Simulation summary

* Li2ThBi2 intermetallic (space group P-3m1), at 1 GPa: PBEsol harmonic average of the effective mass of holes over crystal directions 0.259 m₀
* W3Se2Te4 (space group P3m1), +1.6% uniaxial strain along [1-100]: r²SCAN+rVV10 average volume per atom 25.0 Å³/atom
* RbInS2 (rubidium indium sulfide) (space group R-3m): PBEsol (remark: without LO-TO splitting) highest optical phonon frequency at Γ 279 cm⁻¹
* BaCaP (barium calcium phosphide) (space group P4/nmm): r2SCAN enthalpy of formation -0.95 eV per atom
* VNi2Pb intermetallic (space group P2_1/m), on the lattice of VNi2Ge: PBEsol D(E) averaged from about 0.2 eV below to about 0.2 eV above EF 0.722 states/eV per atom
* TlNbF8 (thallium niobium fluoride) (space group Amm2), on the lattice of ScNbF8: WC theoretical electronic band gap 2.40 eV
* SrLu2HfO6 (strontium lutetium hafnium oxide) (space group R-3): PBEsol lowest ω_opt(Γ) (< 0 if imaginary) 93.26 cm⁻¹
* C4H6Cl10Si4 (space group P-1): G0W0+BSE lowest direct exciton binding energy 1.653 eV, lowest dipole-allowed exciton energy 6.247 eV, n(589 nm) with excitonic effects 1.690
* ordered In0.2Al0.8P0.2Sb0.8 (space group I-4), at 1.5 GPa: PBEsol average volume per atom 27.2 Å³/atom
* MgLaIrGe2 (magnesium lanthanum iridium germanide) (space group I-4m2), +1.2% uniaxial strain along [001]: BLYP D(E) averaged from about 0.2 eV below to about 0.2 eV above EF 0.516 states/eV per atom, strain-induced change in total energy 1.023 meV/atom, σ_uniaxial (tensile > 0) 1.188 GPa
* Ba2SrLu4O9 (space group R32): r2SCAN CBM effective mass 0.52 m₀
* Mo5Al2C2N (space group R-3m), at 15 GPa: PBEsol D(E) averaged from about 0.2 eV below to about 0.2 eV above EF 0.772 states/eV per atom
* ordered Hf0.5Zr0.5 (space group P-6m2), +1% biaxial strain in the (0001) plane: PBEsol lowest ω_opt(Γ) (< 0 if imaginary) 82.86 cm⁻¹
* La4SbAs2Te (space group P2/m): r²SCAN+SOC average volume per atom 32.1 Å³/atom
* CaRuPtSi2 (calcium ruthenium platinum silicide) (space group I-4m2): HSE06 D(E) averaged from about 0.2 eV below to about 0.2 eV above EF 0.227 states/eV per atom
* CrMoPt6 intermetallic (space group P-6m2): PBEsol+DMFT largest paramagnetic-state d-shell local moment at long times 3.715 μ_B, largest instantaneous d-shell moment m_inst 3.921 μ_B
* Ca3Au2Mg2Sb4 (calcium gold magnesium antimonide) (space group P-3m1): r2SCAN mass per unit volume 5.870 g/cm^3, average nearest-neighbor distance 2.913 Å, unit cell dimension a 4.654 Å, lattice constant c 15.83 Å, average distance from the Mg site to its 4 nearest neighbors 2.862 Å
* FeAl5 intermetallic (space group P-62m), spins alternating (10-10) planes: r2SCAN D(E) averaged from about 0.4 eV below to about 0.4 eV above EF 0.393 states/eV per atom, maximum local spin moment 1.884 μ_B, energy relative to the ferromagnetically initialized state -21.73 meV per Fe atom
* Re3Ge (rhenium germanide) (space group Pm-3n): MACE-MPA-0 (machine-learned potential) enthalpy of formation 0.44 eV per atom
* Ge2Si9C5 (space group R3m): r2SCAN enthalpy of formation 0.60 eV per atom
* Ba2MgF6 (barium magnesium fluoride) (space group I4/mmm), +0.75% shear strain between [001] and [100]: HSE06 theoretical electronic band gap 9.08 eV
* KTaO2 (potassium tantalum oxide) (space group P6_3/mmc): SevenNet-0+D3(BJ) (machine-learned potential) average volume per atom 13.0 Å³/atom
* TlSrF3 (thallium strontium fluoride) (space group Pm-3m), on the lattice of TlYbF3: HSE06 (remark: doubtful: two programs disagree under PBEsol) theoretical electronic band gap 5.70 eV
* Ge2H4O2SSe (space group Pc), at 2 GPa: HSE06+D3 CBM effective mass 0.76 m₀
* Ir2CuAl intermetallic (space group P4/mmm): vdW-DF-C09 incompressibility 260 GPa
* InGa4AlP6 (space group Pmm2): PET-MAD-S 1.6 (machine-learned potential) G_VRH 45.25 GPa, polycrystalline Young's modulus (Hill) 113.3 GPa, VRH Poisson's ratio 0.252, theoretical Vickers hardness (Hv, empirical model) 6.832 GPa, polycrystalline longitudinal elastic wave velocity vl 5.860 km s⁻¹, transverse elastic wave velocity in the polycrystal 3.374 km s⁻¹
* PbSn5S6 (lead tin sulfide) (space group C2/m): r2SCAN average volume per atom 24.9 Å³/atom
* LiCa2AgCl6 (lithium calcium silver chloride) (space group R3), at 1.5 GPa: HSE06 volumetric strain -4.355 %
* Hf3VC3N (space group R3m): r2SCAN mass per unit volume 11.59 g/cm^3, average nearest-neighbor distance 2.217 Å, unit cell dimension a 3.203 Å, lattice constant c 30.79 Å, average distance from the Hf site to its 6 nearest neighbors 2.278 Å
* FeInSi2 (iron indium silicide) (space group Cmcm): r²SCAN-L (remark: doubtful: it includes the strain energy of another functional's geometry) enthalpy of formation 0.07 eV per atom
* Lu6O3N2 (space group C2/m): HSE12 theoretical electronic band gap 0.00 eV
* Ga3Al2N2Sb3 (space group Cm): r2SCAN D(E) averaged from about 0.2 eV below to about 0.2 eV above EF 0.103 states/eV per atom